Computed values

Crystal  Theory  Remark  TS Ta···C distance (bond cleavage) [angstrom]  ν_imag of the transition state (magnitude, slab frozen) [cm^-1]  net Bader charge of the adsorbate at the transition state [e]  Zero-point energy correction to the forward activation energy [eV]
reaction Ta(cyclo[CCHCHCHCH])(Cp)* → Ta(Cp)* + cyclo[CCHCHCHCH]* on N-terminated ε-TaN(10-11)  rev-vdW-DF2  a much lower path may exist  2.79  77  -0.23  -0.02